the gas-phase dissociative electron attachment e⁻ + MoCl(CO)2 → Mo(CO)2⁻ + Cl by ωB97M-V//ωB97X-D3(BJ) (remark: not checked against measurements; unsure, as CCSD(T) disagrees; a ground state's spin is unsure) -> 0 K thermochemical threshold energy 3.37 eV
gas-phase dissociative ionization e⁻ + YCl3(NCMe) → YCl2(NCMe) + Cl⁺ + 2 e⁻, NCMe: acetonitrile by r²SCAN-D4//ωB97X-D3(BJ) (remark: not checked against measurements) -> 0 K thermochemical threshold energy 18.05 eV
gas-phase dissociative electron attachment e⁻ + Rh(OMe)3 → Rh(OMe)2 + OCH3⁻ by r²SCAN-D4//ωB97X-D3(BJ) (remark: not checked against measurements) -> 0 K thermochemical threshold energy 0.98 eV
H-loss channel forming Si(SiCl3)Cl2⁻ in DEA to gaseous Si2HCl5, parent molecule: pentachlorodisilane by PBE0-D3(BJ)//ωB97X-D3(BJ) (remark: not checked against measurements) -> 0 K thermochemical threshold energy 0.52 eV
gas-phase dissociative ionization e⁻ + InF3(NCMe) → InF3 + MeCN⁺ + 2 e⁻, NCMe: acetonitrile by r²SCAN-D4//ωB97X-D3(BJ) (remark: not checked against measurements) -> 0 K thermochemical threshold energy 12.81 eV
the gas-phase ion-pair formation e⁻ + GaS → Ga⁺ + S⁻ + e⁻ by B2GP-PLYP-D3(BJ)//ωB97X-D3(BJ) (remark: not checked against measurements) -> 0 K thermochemical threshold energy 7.51 eV
gas-phase dissociative ionization e⁻ + ZnEt2(PMe3) → ZnEt2⁺ + PMe3 + 2 e⁻ by r²SCAN-D4//ωB97X-D3(BJ) (remark: not checked against measurements) -> 0 K thermochemical threshold energy 8.20 eV
gas-phase dissociative ionization e⁻ + MgCl(OSiMe3) → Mg(OSiMe3) + Cl⁺ + 2 e⁻ by ωB97M-V//ωB97X-D3(BJ) (remark: not checked against measurements) -> 0 K thermochemical threshold energy 17.85 eV
the gas-phase dissociative ionization e⁻ + ScCl → Sc + Cl⁺ + 2 e⁻ by CCSD(T)//ωB97X-D3(BJ) (remark: not checked against measurements; a ground state's spin is unsure) -> 0 K thermochemical threshold energy 17.44 eV
the gas-phase dissociative electron attachment e⁻ + HtBu-amd → (CH3)2CNC(CH3)NHC(CH3)3 + CH3⁻, parent molecule: N,N'-di-tert-butylacetamidine by B2GP-PLYP-D3(BJ)//ωB97X-D3(BJ) (remark: not checked against measurements) -> 0 K thermochemical threshold energy 3.15 eV
ion-pair production in the gas phase (e + GeCl2(OH2) → GeCl(OH2)⁺ + Cl⁻ + e) by ωB97M-V//ωB97X-D3(BJ) (remark: not checked against measurements) -> 0 K thermochemical threshold energy 6.98 eV
gas-phase dissociative electron attachment e⁻ + dmbd → CH3C(CH2)C(CH)CH3⁻ + H, parent molecule: 2,3-dimethyl-1,3-butadiene by ωB97M-V//ωB97X-D3(BJ) (remark: not checked against measurements) -> 0 K thermochemical threshold energy 3.67 eV
the gas-phase dissociative ionization e⁻ + MgEt2 → MgEt + C2H5⁺ + 2 e⁻ by CCSD(T)//ωB97X-D3(BJ) (remark: not checked against measurements) -> 0 K thermochemical threshold energy 10.49 eV
the gas-phase dissociative ionization e⁻ + Pt(CO)4 → Pt(CO)3 + CO⁺ + 2 e⁻ by r²SCAN-D4//ωB97X-D3(BJ) (remark: not checked against measurements) -> 0 K thermochemical threshold energy 14.65 eV
ion-pair production in the gas phase (e + RuO2(OH)2 → RuO(OH)2⁺ + O⁻ + e) by r²SCAN-D4//ωB97X-D3(BJ) (remark: not checked against measurements) -> 0 K thermochemical threshold energy 12.12 eV
the gas-phase dissociative ionization e⁻ + SnH3(NCO) → SnH3⁺ + NCO + 2 e⁻ by B2GP-PLYP-D3(BJ)//ωB97X-D3(BJ) (remark: not checked against measurements) -> 0 K thermochemical threshold energy 11.58 eV
ion-pair production in the gas phase (e + CFI → CI⁺ + F⁻ + e) by B2GP-PLYP-D3(BJ)//ωB97X-D3(BJ) (remark: not checked against measurements) -> 0 K thermochemical threshold energy 9.95 eV
electron-induced loss of a singly charged oxygen cation from gas-phase HfOCl2 leaving neutral HfCl2 and 2 free electrons by ωB97M-V//ωB97X-D3(BJ) (remark: not checked against measurements) -> 0 K thermochemical threshold energy 20.87 eV
the gas-phase dissociative electron attachment e⁻ + Ta(NtBu)F2 → TaF2⁻ + NtBu by ωB97M-V//ωB97X-D3(BJ) (remark: not checked against measurements; a ground state's spin is unsure) -> 0 K thermochemical threshold energy 4.42 eV
the gas-phase ion-pair formation e⁻ + Mo(PMe3)2 → Mo(PMe3)⁻ + PMe3⁺ + e⁻ by ωB97M-V//ωB97X-D3(BJ) (remark: not checked against measurements) -> 0 K thermochemical threshold energy 8.69 eV
gas-phase dissociative ionization e⁻ + InMe2Cl → InMe2 + Cl⁺ + 2 e⁻ by PBE0-D3(BJ)//ωB97X-D3(BJ) (remark: not checked against measurements) -> 0 K thermochemical threshold energy 17.25 eV
electron-induced loss of a singly charged chlorine cation from gas-phase CFCl2I leaving neutral CFClI and 2 free electrons by r²SCAN-D4//ωB97X-D3(BJ) -> 0 K thermochemical threshold energy 16.01 eV
gas-phase dissociative ionization e⁻ + Ni(iPr-amd) → Ni + iPr-amd⁺ (rearranged) + 2 e⁻, iPr-amd: N,N'-diisopropylacetamidinato by ωB97M-V//ωB97X-D3(BJ) (remark: not checked against measurements) -> 0 K thermochemical threshold energy 8.81 eV
fragmentation of gaseous HOCH2CH2OH into CH2CH2OH and OH⁻ upon electron capture, parent molecule: ethylene glycol by r²SCAN-D4//ωB97X-D3(BJ) (remark: not checked against measurements) -> 0 K thermochemical threshold energy 2.15 eV